Substitutional Sr on the Zr site (SrZr) in monoclinic ZrO2 (P21/c, #14) (charge -1, spin 1/2, about C1 symmetry, nucleus: Zr with 7 O at 2.05 to 2.25 Å, 3.14 Å from the atom with the most spin) was studied in DD-PBE0 on HSE06 geometries (remark: this charge is never the stable one; the isotropic part lacks core polarization), where its axial ⁹¹Zr hyperfine coupling b (A∥ = a + 2b) equals 0.13 MHz.

Within hybrid DFT (HSE06), La on Hf's site next to W on Hf's site in HfZrO4 (Pc) (polar orthorhombic phase, Hf and Zr in alternate (001) planes, charge -2, spin 3/2, about C1 symmetry, nucleus: Zr with 7 O at 2.05 to 2.31 Å, 3.46 Å from the atom with the most spin) (remark: hardly checked against measurements for such a metal; the isotropic part lacks core polarization) is found to have an axial ⁹¹Zr hyperfine coupling b (A∥ = a + 2b) of -0.42 MHz.

Al on Si's site next to a vacancy of O in ZrSiO4 (I41/amd) (charge +2, spin 1/2, about C1 symmetry, nucleus: Zr with 8 O at 2.10 to 2.28 Å, 2.24 Å from the atom with the most spin) was studied in hybrid DFT (HSE06) (remark: the isotropic part lacks core polarization), where its axial ⁹¹Zr hyperfine coupling b (A∥ = a + 2b) equals 0.25 MHz.

C on O's site next to Zr on Hf's site in HfO2 (Pca21) (charge +1, spin 1/2, on the O site with 4 Hf at a mean 2.18 Å, about C1 symmetry, nucleus: Zr with 7 O at 1.97 to 2.80 Å and 1 C at 2.25 Å, part of the defect, 2.25 Å from the atom with the most spin) was studied in hybrid DFT (HSE06) (remark: the electron may be partly the host's own; the isotropic part lacks core polarization), where its axial ⁹¹Zr hyperfine coupling b (A∥ = a + 2b) equals -0.48 MHz.